HfZrO4 (HZO) (P21), Y_Hf, atomically ordered alloy by DD-RSH-CAM -> displacement of the Y atom from the lattice site (charge +1) 0.07 Å